1. orthorhombic ordered NbAs$_{0.125}$P$_{0.875}$ (Cmm2), ε$_{biax}$ = -0.8% in the (010) plane: r²SCAN+SOC volume 16 A^3/atom